Computed values

## CdMg2S4Zn (P-42m)
PET-OMat-S+D3(BJ) (machine-learned potential) results
formation energy: -1.13 eV/atom

## AlGe2La (P-3m1)
DFT (LDA) results
formation energy: -0.59 eV/atom

## P3S2TeY6 (C2/m)
DFT-HSE06 results
formation energy: -1.98 eV/atom

## AlAs2Ga3SeSn (Cm)
DFT-HSE06 results
formation energy: -0.38 eV/atom